First-principles data

According to DFT-r2SCAN, MoY2N4 [P212121, orthorhombic] has a volume of 13 Å3/atom.
At the DFT-r2SCAN level, Hf2CuO5 [P21/c, monoclinic] shows a maximum local magnetic moment of 0.64 Bohr magnetons, a μ_0M of 0.00 T and an E(lowest non-FM order) − E(FM) of -21 meV per magnetic atom.